Simulation summary

Formula & Space group & Case & Method & Remark & Density of states within about 0.2 eV of the Fermi energy [states/eV per atom] \\
\hline
(0 1 0)-oriented SnSi2CGe2 surface & Imm2 & film thickness 7.8 Å & PBEsol+D3(BJ) & doubtful: the k-mesh, or the interpolation on it, may be too coarse & 0.320 \\